Calculated properties

| Compound | Case | Theory | Remark | Result |
|---|---|---|---|---|
| SiH3 on the Si-terminated CoSi2(111) surface bearing 0.7 1,4-diisopropyl-1,4-diazabutadiene ligands per nm² | 1.49 nm² cell, iPr-dad: 1,4-diisopropyl-1,4-diazabutadiene | r2SCAN+rVV10//rev-vdW-DF2 | the same calculation in rev-vdW-DF2 missed its lab check on clean surfaces | formation energy referenced to gas-phase SiH4 and H2 -1.14 eV |
| bare (110)-oriented tungsten surface | C atom (in C5H5; bonded to H and 2 C, and to 2 W of the surface) of the adsorbed product of the step CoCp2 → Co(C5H5)* + C5H5*, coverage 0.88 × 10¹⁴ cm⁻² | r2SCAN ΔSCF on r2SCAN+rVV10 geometries | its lab check passed, but had no case like this; the product may have lower forms | BE(C 1s) relative to the Fermi edge with single-line experimental calibration 284.26 eV |